First-principles data

[binary-encounter-Bethe (BEB) theory on Hartree-Fock orbitals with an ωB97M-V threshold] gaseous MgH(iPr), name: hydrido(isopropyl)magnesium (remark: this method missed its lab check): peak total electron-impact ionization cross section = 12.1 Å²
[binary-encounter-Bethe (BEB) theory on Hartree-Fock orbitals with an ωB97M-V threshold] gaseous AlMe2(NMe3), name: dimethyl(trimethylamine)aluminium (remark: this method missed its lab check): peak total electron-impact ionization cross section = 20.2 Å²
[binary-encounter-Bethe (BEB) theory on G0W0 levels//ωB97X-D3(BJ)] gaseous BH2, name: boron dihydride (remark: this method missed its lab check): peak total electron-impact ionization cross section = 3.11 Å²
[binary-encounter-Bethe (BEB) theory on G0W0 levels//ωB97X-D3(BJ)] gaseous HfF4(PH3), name: tetrafluoro(phosphine)hafnium (remark: not checked against measurements): peak total electron-impact ionization cross section = 12.6 Å², electron energy at the peak of the ionization cross section = 98 eV
[binary-encounter-Bethe (BEB) theory on G0W0 levels//ωB97X-D3(BJ)] gaseous BFBr2, name: dibromofluoroborane (remark: this method missed its lab check): peak total electron-impact ionization cross section = 10.5 Å²
[binary-encounter-Bethe (BEB) theory on G0W0 levels//ωB97X-D3(BJ)] gaseous MoCl2(CO)3, name: tricarbonyldichloromolybdenum (remark: not checked against measurements; a ground state's spin is unsure): peak total electron-impact ionization cross section = 20.8 Å², electron energy at the peak of the ionization cross section = 79 eV
[binary-encounter-Bethe (BEB) theory on G0W0 levels//ωB97X-D3(BJ)] gaseous HfBr2, name: hafnium dibromide (remark: not checked against measurements; spin-contaminated): peak total electron-impact ionization cross section = 14.0 Å², electron energy at the peak of the ionization cross section = 58 eV
[binary-encounter-Bethe (BEB) theory on G0W0 levels//ωB97X-D3(BJ)] gaseous Ir(EtCp)(C2H4), name: (ethylcyclopentadienyl)(ethylene)iridium (remark: not checked against measurements): peak total electron-impact ionization cross section = 32.6 Å², electron energy at the peak of the ionization cross section = 69 eV